Simulation summary

[DD-PBE0 on HSE06 geometries] GaN, vacant Ga site next to Ga-site Mn, charge -2, spin 3/2, about Cs symmetry, nucleus: Ga with 4 N at 1.94 to 1.95 Å, 3.2 Å from the atom with the most spin, mean of 2 alike, the higher in isotropic coupling's size of 2 such (remark: may be spin-contaminated): ⁶⁹Ga quadrupole coupling constant = -3.87 MHz, net unpaired spin inside the atomic Voronoi polyhedron = 0.012 electrons